DFT results

Q: What does HSE06 hybrid DFT give for Mg₆MnO₈ in Fm3̄m, No. 225?
A: The calculated bandgap is 4.57 eV.

Q: What does a learned potential, at 300 K with vibrations, on a structure that the potential relaxed and DFT didn't give for Li₁₈ZnNi₃Mn₄(CO₃)₈F₁₈ in P1̄, No. 2?
A: The V(300 K) from an ML potential including phonons is 9.03 Å3/atom.